Simulation summary

## PbSnSe2, neutral Pb-on-Sn antisite in a sheet, 36-atom cell
HSE06 results
remark: doubtful
ionization potential: 6.1 eV

## HfTiNi2Si8 in P1, neutral Si vacancy (VSi) (site 1 of 8), 36-atom host supercell
r²SCAN+rVV10 results
remark: doubtful: a label or description may not fit the structure that was computed
density of states N(E) averaged over approximately EF ± 0.4 eV: 0.358 states/eV per atom

## FePt4Pd4 in I4/mmm, neutral Pd vacancy (VPd), 27-atom host supercell
PBEsol results
density of states N(E) averaged over approximately EF ± 0.4 eV: 1.147 states/eV per atom
near-EF spin polarization: -3.61 %
total spin magnetic moment of the cell: 14.47 μB
maximum local spin moment: 3.309 μB

## Ta2Rh5Ni in Pbam, Fe substituting for Ni, 1 in 4
r²SCAN+rVV10 results
remark: doubtful
total spin magnetic moment of the cell: 2.291 μB

## In8Te5SeS2, two-dimensional crystal
r2SCAN results
remark: doubtful
conduction band minimum below the vacuum level: 4.2 eV

## In8Se7S in P3m1, neutral Se vacancy (VSe) (site 7 of 7), 48-atom host supercell
LDA results
calculated largest energy gap near the Fermi level: 0.395 eV
calculated highest occupied to lowest unoccupied eigenvalue gap: 0.395 eV

## Mg2Ga in P63/mmc, (0001) surface, 7.2 Å film
HSE06 results
WF: 3.9 eV

## BeAg2SnS4 in I-4
MS0 results
remark: doubtful: it includes the strain energy of another functional's geometry
heat of formation: -0.5 eV per atom

## Sr2SiO4 in Fddd, (001)-oriented surface, 12.9 Å thick film
PBEsol+D3(BJ) results
calculated minimum direct energy gap: 3.664 eV

## PbCdSTe in Pmm2, neutral antisite Cd on the Te sublattice (CdTe) (next to 2 Cd and 4 Pb), 32-atom host supercell
HSE06 results
calculated largest energy gap near the Fermi level: 0.548 eV
calculated highest occupied to lowest unoccupied eigenvalue gap: 0.548 eV

## Cs2TeCl4I2 in I4/mmm, (101)-oriented surface, 12.5 Å thick film
LDA results
ionization potential: 6.1 eV

## Li2TiO3 in C2/c, neutral O vacancy (VO) (site 1 of 2), 36-atom host supercell
AM05 results
remark: doubtful: the moment doesn't fit the electron count, so bands are partly filled on this k-mesh
total spin magnetic moment of the cell: 1.571 μB
maximum local spin moment: 0.383 μB

## CaPdAuGa2, slab model of the (100) surface, ≈8-Å-thick layer with the outermost Au substituted by Cu, indices in the ordered crystal's lattice basis
r2SCAN results
calculated VBM–CBM gap: 0.0 eV

## VNb4O12 in P1, substitutional Hf on the Nb site (Hf_{Nb}) (site 2 of 4), substituted fraction x = 1/8
MS-B86bl results
total spin magnetic moment of the cell: 0.998 μB
maximum local spin moment: 0.968 μB

## TaTi2C2Si in P-3m1, neutral Si-on-C antisite (next to 3 Ta and 3 Ti), 48-atom cell
LDA results
density of states N(E) averaged over approximately EF ± 0.4 eV: 0.288 states/eV per atom

## Ta8Sn in I4/mmm, (110) surface, 13.9 Å film
HSE12s results
calculated VBM–CBM gap: 0.0 eV